dried a-SiO2 with strained, exposed Si atoms and 1.4 free OH groups per nm², surface Si atom (bonded to 4 O, and to O of the adsorbate; 1.5 Å below the adsorbate-free surface's top heavy atom) beside intact adsorbed benzaldehyde, coverage 0.69 per nm² by r²SCAN+rVV10 (remark: one small patch, and a learned potential made the glass; the surface is metastable, as it has a lower form; at best metastable, as a reacted form is lower) -> shortest Si-O bond distance 1.70 angstrom, maximum bond distance r_max(Si–O) 1.73 angstrom, surface–adsorbate Si–O bond length 1.83 angstrom
polar orthorhombic (Pca21) Hf0.5Zr0.5O2 with Ba on 3.12% of the cation sites and compensating vacancies on 1.56% of the O sites, (111) film at +1% biaxial strain, one quasi-random Zr16Hf15BaO63 cell, single domain, axis 1 the long one and 3 along the polarization as counted from fluorite by LDA (remark: not checked against measurements) -> elastic stiffness constant C11 370 GPa, elastic stiffness constant C22 363 GPa, elastic stiffness constant C33 362 GPa, elastic stiffness constant C23 120 GPa, elastic stiffness constant C13 115 GPa, elastic stiffness constant C12 142 GPa
Mg_In with added H near the a-Al2O3/a-In3GaZn2O8 interface, 2.4 Å into the amorphous In3GaZn2O8 from interface 1 by HSE06 (remark: one site in one model; not checked against measurements) -> Eb(H) referenced to H interstitial 5.3 Å inside a-In3GaZn2O8, bound > 0, EF = EC of a-In3GaZn2O8 0.35 eV
cubic SnTa3 [No. 223] by r²SCAN + Boltzmann transport with electron-phonon scattering (remark: this method missed its lab check; the mean free path is too short for Boltzmann transport to be reliable) -> ρph(295 K) 198 μΩ·cm, electron mean free path λ at 295 K, from the ρλ product and the phonon-limited resistivity 0.543 nm
low-density non-crystalline InGaZnO4 (mass density 4.75 g/cm³), In atom (bonded to 5 O at 2.09 to 2.18 Å), defect-free, quenched sample 6 by HSE06 on r²SCAN geometries (remark: such values missed their lab check, which had only other elements; a learned potential made the glass) -> C_Q (e²qQ/h) of ¹¹⁵In 124 MHz
the reactant complex of the gas-phase protolysis Zn(C2H5)2 + N2H4 → Zn(NH2NH)(C2H5) + C2H6, singlet by PBE0-D3(BJ)//ωB97X-D3(BJ) (remark: not checked against measurements) -> H − H(separated reactants) at 298 K -41.3 kJ/mol
aluminum-containing [1-10] symmetric tilt boundary Σ11(332) in bcc molybdenum, substituting for Mo, 4.3 solute atoms per nm² by r2SCAN -> d_min(Al-Mo) 2.53 angstrom, Bader charge qB of the Al impurity 1.21 e, solute-induced expansion normal to the boundary (relative to the clean boundary) -0.10 angstrom
gaseous Co(EtCp), name: (ethylcyclopentadienyl)cobalt by r²SCAN-D4//ωB97X-D3(BJ) -> vertical ionization energy 6.49 eV, adiabatic ionization energy 6.44 eV
wurtzite GaN with Li on 4.17% of the cation sites and Ti on 8.33% of the cation sites, stress-free, one quasi-random Ga42Ti4Li2N48 cell by r²SCAN+rVV10 -> mean Z*⊥(Ga), perpendicular to c 2.69 e, mean BEC of Ga along c 2.81 e, mean Z*⊥(Ti), perpendicular to c 3.48 e, mean BEC of Ti along c 3.87 e, mean Z*⊥(Li), perpendicular to c 0.93 e, mean BEC of Li along c 0.99 e
ordinary oxygen site in the vicinity of the interface of amorphous SiO2 on amorphous InGaZnO4, model #2, 4.2 Å into the amorphous InGaZnO4 from interface 1, total charge +1, reaction: O-H → H on another O, sought towards the channel's middle by HSE06 + transition-state theory with a kT/h prefactor (remark: one path at one site in one model; an end point may not be fully relaxed; more than one step, with one saddle converged; not checked against measurements) -> log10 of the forward rate constant (s⁻¹) from the ZPE-corrected barrier at 125 °C 10.0, log10 of the forward rate constant (s⁻¹) from the ZPE-corrected barrier at 400 °C 11.4, log10(k_rev/s⁻¹) with zero-point energy correction at 125 °C 0.3, log10(k_rev/s⁻¹) with zero-point energy correction at 400 °C 5.7
amorphous WO3 with 4.1 OH per nm² (a model of tungsten's native oxide), reaction O-H* + Hf(NMe2)4 → O-Hf(NMe2)3* + HNMe2 (Hf(NMe2)4 = tetrakis(dimethylamido)hafnium) at a full inhibitor layer of acetic acid (bound by AcOH + OH* → C2H3O2* + H2O; 3.4 per nm²), 1.46 nm² cell, gas at 10 Pa by transition-state theory on HSE06-D3(BJ)//r²SCAN+rVV10 (remark: not checked against measurements; from a constrained structure, not a true saddle; its electronic state is in doubt; may be too low, as electrons probably enter the slab's coarsely sampled conduction band; one patch of a glass that a learned potential made; the true top may be higher; with estimated vibrations) -> log10(r_net / s⁻¹) per site at 150 °C, competing reactions neglected -2.7, log10(r_net / s⁻¹) per site at 250 °C, competing reactions neglected -3.2, log10(r_net / s⁻¹) per site at 350 °C, competing reactions neglected -3.5
Si0.5Ge0.5(100)-(2×1), with one H on each dimer atom, then modified (H replaced by F: 3.3 per nm²), recoil ejection of F from the surface, kick along the outward normal to the F atom, which has 1 F-Si bond to the surface and is outermost, 1.22 nm² cell at 0 K by r²SCAN molecular dynamics (remark: not checked against measurements) -> critical recoil energy 6.68 eV, Eth(recoil)/E_removal(frozen atoms) 1.14
cubic silicon (Si) [No. 227], Co in an interstitial site at the coherent twin boundary with (111) twin plane, charge +1 by HSE06 on r²SCAN geometries (remark: not checked against measurements) -> E_seg at the most favorable fault site, negative for attraction to the fault -0.007 eV, E_seg at the most stable site near the fault, negative for binding -0.010 eV
a-HfO2 surface, F surface density 6.7 nm⁻², reaction Hf* + F* + Zn(C2H5)2(g) → Hf(C2H5)* + ZnF(C2H5)(g) at a top Hf atom (originally bonded to 5 F and 1 O), 1.19 nm² cell by HSE06-D3(BJ)//r²SCAN+rVV10 (remark: not checked against measurements; one patch of a glass that a learned potential made; the surface is metastable, as it has a lower form) -> ΔE_uptake of the ligand 0.99 eV
pair of neutral Fe and Lu atoms in vacuum, lowest electronic state found by scalar-relativistic r²SCAN -> E(HOMO) at a distance of 1.3 Å -3.16 eV, E(HOMO) at a distance of 1.4 Å -3.36 eV, E(HOMO) at a distance of 1.5 Å -3.61 eV, E(HOMO) at a distance of 1.6 Å -3.21 eV, E(HOMO) at a distance of 1.8 Å -3.59 eV, E(HOMO) at a distance of 2 Å -3.04 eV
peracetic acid (PAA) oxidation of the Si–Si bond of the Si model cluster Si(OH)3–SiH3 in aqueous solution, 3 further explicit waters, etchant at 1 mol/L, multistep oxidation by DLPNO-CCSD(T)/CBS//B3LYP-D4 plus ωB97M-V/SMD solvation (remark: this method missed its lab check) -> Gibbs free energy of the reactant complex relative to the separated reactants at 25 °C 14.7 kJ/mol, ΔG of TS1 for Si-O bond formation at 25 °C with respect to the separate reactants 94.6 kJ/mol, free energy ΔG of the reaction intermediate referenced to infinitely separated reactants (adduct, 25 °C) 68.1 kJ/mol, Gibbs energy at 25 °C of the 2nd TS (forming bond Si–O, breaking bonds Si–Si and O–O) minus that of the separated reactants 76.3 kJ/mol, ΔG(separated reactants → product complex) at 25 °C -546.9 kJ/mol